Calculated properties

## NbMo2(10-10) slab (space group No. 164), 5.3 Å film
PBEsol results
remark: doubtful: the cells may differ in a second way, such as a distortion that only some of them made, so their differences needn't come from the stated change
density of states within about 0.2 eV of the Fermi level: 1.144 states/eV per atom

## Cu3Sn(0001) slab (space group No. 194), 6.4 Å film
PBEsol results
density of states within about 0.2 eV of the Fermi level: 0.393 states/eV per atom

## ZrTiSi4 (space group Amm2), (010) surface, 3.6 Å film
LDA results
density of states within about 0.2 eV of the Fermi level: 0.971 states/eV per atom

## NbRu2Al (space group Fm-3m), (110) surface, 8.7 Å film
PBEsol results
density of states within about 0.2 eV of the Fermi level: 0.593 states/eV per atom

## rutile vanadium dioxide(100) slab (space group No. 136), 6.9 Å film
PBEsol results
remark: doubtful
density of states within about 0.2 eV of the Fermi level: 0.874 states/eV per atom

## Mn2FeSn(100) slab (space group No. 40), 8.6 Å film
PBE results
remark: doubtful
density of states within about 0.2 eV of the Fermi level: 1.038 states/eV per atom

## wilkmanite (trinickel tetraselenide), (001) slab, 10.5 Å film
r2SCAN results
density of states within about 0.2 eV of the Fermi level: 0.663 states/eV per atom

## PtCdPb, (110)-oriented slab, about 9 Å thick, with Ag for the outermost Cd
PBEsol results
remark: doubtful
density of states within about 0.2 eV of the Fermi level: 0.487 states/eV per atom

## hcp cesium(0001) slab, 4.4 Å film
PBE results
density of states within about 0.2 eV of the Fermi level: 1.106 states/eV per atom

## ZrS (space group P63/mmc), (10-10) surface, 8.7 Å film
LDA results
density of states within about 0.2 eV of the Fermi level: 0.949 states/eV per atom

## TiTaSi2(100) slab (space group No. 71), 5.4 Å film
PW91 results
remark: doubtful
density of states within about 0.2 eV of the Fermi level: 0.847 states/eV per atom

## trigonal barium disilicide(11-20) slab (space group No. 164), 10.2 Å film
PBE results
density of states within about 0.2 eV of the Fermi level: 0.311 states/eV per atom

## TiRuGe(001) slab (space group No. 129), 6.1 Å film
PBE results
remark: doubtful
density of states within about 0.2 eV of the Fermi level: 0.245 states/eV per atom

## BaFe2PAs(100) slab (space group No. 107), 5.8 Å film
RPBE results
remark: doubtful
density of states within about 0.2 eV of the Fermi level: 1.238 states/eV per atom

## WMoSi4(010) slab (space group No. 11), 9.0 Å film
PBEsol results
density of states within about 0.2 eV of the Fermi level: 0.465 states/eV per atom

## LiRuGa2(110) slab (space group No. 225), 10.7 Å film
LDA results
density of states within about 0.2 eV of the Fermi level: 0.455 states/eV per atom

## Zn2Al3, (010) film, about 14 Å thick ({110} on the underlying cubic axes), with In for the outermost Al
PBEsol+D3(BJ) results
remark: doubtful
density of states within about 0.2 eV of the Fermi level: 0.388 states/eV per atom

## ThCr2Si2-type SrCo2P2(101) slab, 10.6 Å film
PBE results
density of states within about 0.2 eV of the Fermi level: 0.636 states/eV per atom

## WMoC(11-20) slab (space group No. 160), 7.5 Å film
PBE results
density of states within about 0.2 eV of the Fermi level: 0.737 states/eV per atom

## MnFe2Ni3 (space group No. 10)
LDA results
density of states within about 0.2 eV of the Fermi level: 1.070 states/eV per atom
spin polarisation near the Fermi level: 24.21 %
largest spin moment on one atom: 2.367 μB

## orthorhombic copper diselenide(010) slab, 15.3 Å film
PBEsol results
density of states within about 0.2 eV of the Fermi level: 0.525 states/eV per atom

## CaBi2(001) slab (space group No. 63), 4.5 Å film
PBEsol results
remark: doubtful
density of states within about 0.2 eV of the Fermi level: 0.793 states/eV per atom

## alpha-titanium(III) oxide(0001) slab, 9.3 Å film
PBE results
density of states within about 0.2 eV of the Fermi level: 1.049 states/eV per atom

## ZrRuSi2 (space group Pmc21), (010) surface, 21.2 Å film
PBE results
density of states within about 0.2 eV of the Fermi level: 0.584 states/eV per atom